Computed values

DFT (PBE) run on monoclinic LuScSi2O7 (space group No. 5), nitrogen-for-oxygen substitution (site 1 of 4), 1 in 21 finished: M_tot per cell = 1 Bohr magnetons, maximum local spin moment = 0.532 Bohr magnetons
DFT-LDA run on orthorhombic MgZn7O8 (space group No. 38), neutral missing zinc atom (site 2 of 4), 32-atom cell finished: M_tot per cell = 1.981 Bohr magnetons, maximum local spin moment = 0.395 Bohr magnetons
DFT (PBE) run on monoclinic Pb4S2SeTe (space group No. 10), neutral lead-on-sulfur antisite defect (site 1 of 2), 32-atom cell (remark: doubtful: the moment doesn't fit the electron count, so bands are partly filled on this k-mesh) finished: M_tot per cell = 1.84 Bohr magnetons, maximum local spin moment = 0.339 Bohr magnetons
DFT (PBEsol) run on rhombohedral Ga5PAs4 (space group No. 160), tin-for-phosphorus substitution, 1 in 4 (remark: doubtful) finished: M_tot per cell = 0.485 Bohr magnetons, maximum local spin moment = 0.094 Bohr magnetons
DFT (PBEsol) run on orthorhombic MgCdSSe (space group No. 25), neutral missing magnesium atom (site 1 of 3), 24-atom cell (remark: doubtful: the moment doesn't fit the electron count, so bands are partly filled on this k-mesh) finished: M_tot per cell = 0.762 Bohr magnetons, maximum local spin moment = 0.114 Bohr magnetons
HSE06 hybrid DFT run on BiSb3Se4Te2, iodine-for-selenium substitution (site 4 of 4) in a sheet, 1 in 8 (remark: doubtful) finished: M_tot per cell = 0.000 Bohr magnetons, maximum local spin moment = 0.000 Bohr magnetons
DFT (PBE) run on rhombohedral Mg3ZnO4 (space group No. 166), neutral missing magnesium atom (site 1 of 2), 32-atom cell finished: M_tot per cell = 2.001 Bohr magnetons, maximum local spin moment = 0.246 Bohr magnetons
r2SCAN meta-GGA run on willemite-II Si3N4 (space group I-43d), C substituting for N, 1 in 16 finished: M_tot per cell = 1 Bohr magnetons, maximum local spin moment = 0.245 Bohr magnetons
LAK run on rhombohedral AlInN2 (space group No. 160), carbon-for-nitrogen substitution (next to 3 Al and 1 In), 25% C (remark: doubtful) finished: M_tot per cell = 0.292 Bohr magnetons, maximum local spin moment = 0.165 Bohr magnetons
DFT-LDA run on InGa2Al3N6 (space group P3m1), Cd substituting for Ga (site 2 of 2), 1 in 6 (remark: doubtful) finished: M_tot per cell = 0.250 Bohr magnetons, maximum local spin moment = 0.056 Bohr magnetons
DFT (PBE) run on BaSrZrTiO6 (space group F-43m), Ga substituting for Zr, 1 in 4 (remark: doubtful) finished: M_tot per cell = 0.004 Bohr magnetons, maximum local spin moment = 0.000 Bohr magnetons
DFT (PBEsol) run on GaAlP2 (space group P-4m2), neutral P vacancy, 32-atom cell (remark: doubtful) finished: M_tot per cell = 0.476 Bohr magnetons, maximum local spin moment = 0.059 Bohr magnetons